Simulation summary

With DFT (r2SCAN), we obtain for a (100)-oriented surface of Sc₂InN₃ [P4/nmm] (6.4 Å film) an average distance from each atom to its closest neighbor of 2.129 angstrom, a geometric slab thickness excluding atomic radii of 4.864 angstrom and a minimum distance between any two atoms of 2.083 angstrom.
Calculations on V_Si⁰ in Hf₄SiC₂ [P2₁/m] (28-atom cell, from the pure elements) with hybrid DFT (HSE06) (remark: doubtful: it includes the strain energy of another functional's geometry) yield an E_form of 2.8 eV.
Calculations on a (112̄0)-oriented surface of IrRhNi₂Al₄ [R3̄m] (4.2 Å film) with DFT (r2SCAN) yield an average distance from each atom to its closest neighbor of 2.492 angstrom, a geometric slab thickness excluding atomic radii of 2.137 angstrom and a minimum distance between any two atoms of 2.483 angstrom.
With DFT (r2SCAN), we obtain for Br_Te (site 2 of 3) in PtPd₃Te₈ [C2/m] (1 in 24) an electronic DOS in a window of about ±0.4 eV centered on the Fermi energy of 0.441 states/eV per atom.
Calculations on IrCu3Al6 [P3m1] with DFT (r2SCAN) yield an a of 4.154 angstrom, a c-axis lattice parameter of 9.983 angstrom, a theoretical density of 6.062 g/cm³, an average distance from each atom to its closest neighbor of 2.463 angstrom and a minimum distance between any two atoms of 2.420 angstrom.
With TM, we obtain for a (001)-oriented surface of Mg₂Zr₂Zn [I4/mmm] (10.3 Å film) (remark: doubtful: it includes the strain energy of another functional's geometry) an E_surf of 0.9 J m⁻².
With DFT (LDA), we obtain for Ba₂BiSbO₆ [C2/m] (remark: doubtful: it includes the strain energy of another functional's geometry) a heat of formation of -2.4 eV/atom.
Calculations on a neutral Cu-on-Ga antisite in LaCuZnGa2 [I-4m2] (25-atom cell) with r2SCAN+SOC yield an electronic DOS in a window of about ±0.4 eV centered on the Fermi energy of 0.470 states/eV per atom.
Calculations on Y6PdPtAg4 [I4/mmm] with DFT (r2SCAN) yield a theoretical density of 7.641 g/cm³, an average distance from each atom to its closest neighbor of 3.074 angstrom, an a of 5.046 angstrom, a c-axis lattice parameter of 21.62 angstrom, a mean separation ⟨d⟩ between platinum and its 8 closest neighbors of 3.034 angstrom and a mean separation ⟨d⟩ between palladium and its 8 closest neighbors of 3.034 angstrom.
With DFT (r2SCAN), we obtain for Pd₅Cu₂Sb [I4/mmm] a volume per atom of 15 Å3/atom.
Calculations on a (101̄0)-oriented surface of YSc₂Al₆ [P6/mmm] (6.7 Å film) with HSE12s yield a WF of 4.4 eV.
With DFT (r2SCAN), we obtain for Bi substituting for Si (4-fold site) in Sr2Pd4ZnSi3 [P-4m2] (1 in 12) a substitution energy E_sub of 0.3 eV.